## Sn₂O₉P₂ in C2/m
HSE06 results
lattice thermal conductivity in its best direction at 300 K by the Boltzmann equation in HSE06: 5.18 W/(m K)

## InPtGe in P4/nmm
r2SCAN results
energy of formation: -0.45 eV/atom

## K3AuTe in Cmcm
r2SCAN results
energy of formation: -0.83 eV/atom

## La3Rh7Pd2 in R-3m, (01-12) surface
r2SCAN results
surface energy: 1.67 J/m2

## Ca₄YO₁₀B₃ in Cm, element: O, site: O2
the Bethe-Salpeter equation for an X-ray absorption spectrum (on r2SCAN's bands) results
cross-section at the first peak of the O K edge by the Bethe-Salpeter equation: 2.11 Mb

## Ga2GeSe in I-42d
AMSET without the carriers' screening of phonons (r2SCAN's bands fitted to HSE06's, with spin-orbit coupling) results
share of polar phonons in the pure crystal's scattering of holes at 600 K: 88 %
ratio of the best axis's peak power factor with holes at 600 K by AMSET to the worst axis's at that doping: 1.0
peak power factor with holes at 600 K by AMSET along the best axis: 45.5 μW/(cm K²)
conductivity with 10¹⁹ holes per cm³ at 600 K by AMSET: 52 S/cm
mobility with 10¹⁹ holes per cm³ at 600 K by AMSET: 32 cm²/(V s)

## ScY₂Te₄ in C2/m
r2SCAN results
width of the hyperbolic range of photon energy: 0.00 eV
chroma C*: 7
lightness L*: 61.8
redness a*: -4
yellowness b*: -6
share of sunlight that a flat surface absorbs: 70 %

## AlZnPSe in Pmm2, temperature: 300, grain: 20
Boltzmann equation in the hybrid HSE06 results
mean lattice thermal conductivity at 300 K by the Boltzmann equation in HSE06: 21.47 W/(m K)
lattice thermal conductivity in its worst direction at 300 K by the Boltzmann equation in HSE06: 17.12 W/(m K)
ratio of the best direction's lattice thermal conductivity to the worst's at 300 K by the Boltzmann equation in HSE06: 1.39
mean width of the phonons, as a share of their frequency, at 300 K by the Boltzmann equation in HSE06: 1.10 %
share of the lattice thermal conductivity that is tunnelling between modes at 300 K by the Boltzmann equation in HSE06: 0.00 %
mean lattice thermal conductivity in HSE06 at 300 K in grains of 20 nm: 4.41 W/(m K)

## Ti₄GaN₃ in P6₃/mmc
a learned potential, quasi-harmonic to first order, on a structure that the potential relaxed and DFT didn't results
thermal expansion along c at 300 K by a learned potential: 7.1 10⁻⁶/K

## Tl₂Li₂GeTe₄ in Fmm2
PBEsol, with HSE06's band energies results
acoustic phonons' share of the electrons' resistance, to the nearest 5%: 5 %
momentum relaxation time of electrons: 10 fs
electron mobility from full matrix elements, along the best axis: 42 cm²/(V s)
size of the Seebeck coefficient with 10¹⁸ electrons per cm³, by that model: 430 μV/K
electrons' density-of-states mass on HSE06's bands: 0.74 mₑ
weighted electron mobility, the mobility times the density-of-states mass to the power 3/2: 21 cm²/(V s)

## Nb₃Li₃TeO₁₂ in P1
r2SCAN results
energy of formation: -2.42 eV/atom

## MgSrSi in Pnma
r2SCAN results
volume: 25.3 Å³/atom